{"formula": "BiSbS3", "sg": "C2/m", "xc": "PBE+D3(BJ)", "average S-site bond length (first coordination sphere) [Å]": 2.763}
{"formula": "HfZrTi2S8", "sg": "Pm", "xc": "DFT-PBE", "average S-site bond length (first coordination sphere) [Å]": 2.543}
{"formula": "Hf2TiVS8", "sg": "Pm", "xc": "DFT-PBE", "average S-site bond length (first coordination sphere) [Å]": 2.438}
{"formula": "MgP2TiS6", "sg": "C2", "xc": "PBE+D3(BJ)", "remark": "not the ground state", "average S-site bond length (first coordination sphere) [Å]": 2.062}